a-In-Ga-O (cation ratio In:Ga = 2:1), In atom (bonded to 6 O; 2.82 Å from the defect) at interstitial H (charge +1; as a hydroxyl; nearest metals In at 2.5 Å, In at 2.7 Å, In at 2.7 Å, In at 2.8 Å and In at 2.9 Å) | r2SCAN meta-GGA (remark: not checked against measurements; a learned potential made the glass; without the cell's charged background, about 0.2 eV higher per unit of positive charge; with the core hole its sign may differ) | ΔEB(In 1s, initial state) with respect to the pristine-film In average: 0.36 eV | initial-state contribution to the In 1s binding energy shift, referenced to the same atom with no defect present: 0.29 eV
a-In-Zn-O (cation ratio In:Zn = 2:1), In atom (bonded to 5 O; to 6 O without the defect; 3.78 Å from the defect) at an O vacancy (charge +2; the missing O was bonded to 3 In; nearest metals In at 2.0 Å, In at 2.0 Å, In at 2.2 Å, In at 3.4 Å and In at 3.4 Å) | r2SCAN meta-GGA (remark: not checked against measurements; a learned potential made the glass; without the cell's charged background, about 0.2 eV higher per unit of positive charge; with the core hole its sign may differ) | ΔEB(In 1s, initial state) with respect to the pristine-film In average: -0.04 eV | initial-state contribution to the In 1s binding energy shift, referenced to the same atom with no defect present: 0.18 eV
amorphous phase of In-Ga-Zn-O with 3:2:1 cation stoichiometry, In atom (bonded to 5 O; to 6 O without the defect; 2.73 Å from the defect) at an O vacancy holding one H (charge +1; as H on metal; the missing O was bonded to 2 In, 1 Ga and 1 Zn; nearest metals Ga at 1.9 Å, Zn at 2.1 Å, In at 2.3 Å, In at 2.7 Å and In at 3.2 Å) | r2SCAN meta-GGA (remark: not checked against measurements; a learned potential made the glass; without the cell's charged background, about 0.2 eV higher per unit of positive charge; with the core hole its sign may differ) | ΔEB(In 1s, initial state) with respect to the pristine-film In average: 0.31 eV | initial-state contribution to the In 1s binding energy shift, referenced to the same atom with no defect present: 0.00 eV
a-In-Zn-O (cation ratio In:Zn = 5:1), In atom (with a share of the trapped electrons; neighbours O at 2.19, 2.25, 2.26 and 2.29 Å; nearest metal In at 2.95 Å; 4.56 Å from the defect) at an O vacancy holding one H (charge -1; as H on metal; the missing O was bonded to 3 In; nearest metals In at 1.8 Å, In at 2.1 Å, In at 2.4 Å, In at 3.4 Å and In at 3.6 Å) | r2SCAN meta-GGA (remark: not checked against measurements; a learned potential made the glass; it may ionize in a larger cell; metals trap two of the electrons, and in HSE06 such forms are almost never as stable as charge +1; without the cell's charged background, about 0.2 eV higher per unit of positive charge; with the core hole its sign may differ) | ΔEB(In 1s, initial state) with respect to the pristine-film In average: 0.22 eV | initial-state contribution to the In 1s binding energy shift, referenced to the same atom with no defect present: -0.17 eV
a-In-Zn-O (cation ratio In:Zn = 1:2), In atom (neighbours O at 2.04, 2.06, 2.10, 2.20 and 2.47 Å; nearest metal Zn at 3.18 Å), defect-free, quenched sample 4 | r2SCAN meta-GGA (remark: not checked against measurements; a learned potential made the glass) | ΔEB(In 1s, initial state) with respect to the pristine-film In average: 0.16 eV